Calculated properties

(11-20) InGa2As2Sb surface (space group P3m1), d_slab = 8.5 Å
functional: r²SCAN+D3(BJ)
ionization potential: 4.99 eV

SnBeS2 (space group Cm), two-dimensional (2D) nanosheet, 4-layer
functional: PBE+D3(BJ)
remark: doubtful
ionization potential: 6.03 eV